Computed values

r2SCAN+rVV10 with HSE06 band edges predicts that P4/nmm ThOS(001) on Fm-3m CaS(100), fit 2 has a valence offset (film less substrate) of -1.25 eV and a conduction offset (film less substrate) of -2.80 eV.